Calculated properties

hafnium(IV) oxide, recoiling O atom, monoclinic baddeleyite, a < b < c, β = 99°, PKA site CN = 4 (Hf), N = 192 atoms, T = 0 K, recoil angle ≈ 3° to [010] and 48° to a bonded neighbor's direction, O atom 2.7 Å ahead at impact parameter 0.4 Å, E_PKA = 24.8 eV, one MD run
functional: PBEsol on r²SCAN geometries
remark: not checked against measurements; may be off, as a trajectory didn't conserve energy well
maximum potential energy along the trajectory relative to the perfect crystal: 17.32 eV